Computed values

[SevenNet-0+D3(BJ) (machine-learned potential)] RbGaSbH in #156: formation energy = -0.38 eV/atom
[hybrid DFT (HSE06)] Rh2PtCoAl4 in R-3m: transverse sound velocity vt of the polycrystalline aggregate = 3.376 km/s, θD from elastic constants = 473.5 K
[DFT (r2SCAN)] Ba2AuP in #225, +1.5% biaxial strain in the (111) plane: energy difference ΔE with respect to the unstrained lattice = 2.899 meV atom⁻¹, average in-plane normal stress (+ tensile, − compressive) = 0.995 GPa
[r²SCAN+D3(BJ)-ATM] Ba2LaAsO6 in #12 (remark: doubtful): hole effective mass (harmonic mean over directions) = 1.745 m₀
[vdW-DF-cx] Hf2TiSnC4 in P3m1: formation energy = -0.06 eV/atom
[PBEsol+DMFT] VAu2 in #139 (remark: not the ground state): maximum dynamically screened moment of a d shell in the paramagnetic state = 2.524 μB, maximum instantaneous local moment of a d shell = 2.914 μB
[hybrid DFT (HSE06)] PbSnSe2 in #160: calculated electronic band gap = 0.87 eV
[DFT (PBEsol)] Ge3C in P63mc: lowest optical-branch frequency at the BZ center (negative for an imaginary mode) = 50.34 1/cm, e-ph resistivity at 300 K (I ∥ ab) = 44.30 μΩ·cm, phonon resistivity ρph parallel to c at T = 300 K = 160.4 μΩ·cm, electron-phonon coupling parameter = 0.466, mean free path of electrons at 300 K = 5.719 nm
[DFT-LDA] CdNiC2O6 in #148, +2% biaxial strain in the (0001) plane, other dimensions held: net spin moment = 0.20 μB/atom
[hybrid DFT (HSE06)] Hg4Zn3Se2Te5 in #160: atomic volume = 30.9 A^3/atom
[DFT (PBEsol)] AlB2P2As in #119, -1.5% biaxial strain in the (100) plane: energy difference ΔE with respect to the unstrained lattice = 6.569 meV atom⁻¹, average in-plane normal stress (+ tensile, − compressive) = -4.719 GPa
[PET-OMat-S+D3(BJ) (machine-learned potential)] MgGaAlSeS2Te in #1, -1.6% biaxial strain in the (001) plane: atomic volume = 24.5 A^3/atom
[PET-OMat-S (machine-learned potential)] W2VC3 in Cm (remark: without LO-TO splitting): highest optical phonon frequency at Γ = 723 1/cm
[mBJ] Sc2In3Ga3N8 in #156: hole effective mass (harmonic mean over directions) = 0.676 m₀
[DFT (PBEsol)] Sc4Ir2Cu in #166: formation energy = -0.70 eV/atom
[BLYP] AuSbF6 in R-3: atomic volume = 18.7 A^3/atom